Computed values

nickel monosilicide in Pnma, Al_Si–N_Ni pair with N off-center, MnP structure type, 96-site cell, separated by 1.89 Å (2.31 Å between the unrelaxed lattice sites), 1 common host neighbour(s), N with 2 Si and 1 Ni neighbours by DFT (r2SCAN) => shortest N-Si distance 1.77 Å, displacement of N off the lattice site 1.04 Å